First-principles data

Q: What does r2SCAN give for tetragonal Zn₄Cu₈Ca in I4/mmm, #139?
A: The unscreened plasma energy of free electrons is 6.27 eV, the least unscreened plasma energy over polarisations is 5.80 eV, the lowest plasmon is 11.92 eV, the plasmonic quality −ε1/ε2 at 633 nm is 1.5, the sunlight absorbed by an opaque piece is 22 % and the daylight through a 10 nm film is 32 %.

Q: What does r2SCAN give for orthorhombic AgZrY in Cmcm, #63?
A: The unscreened plasma energy of free electrons is 3.03 eV, the least unscreened plasma energy over polarisations is 2.21 eV, the lowest plasmon is 12.72 eV, the plasmonic quality −ε1/ε2 at 633 nm is 0.17, the sunlight absorbed by an opaque piece is 41 % and the daylight through a 10 nm film is 26 %.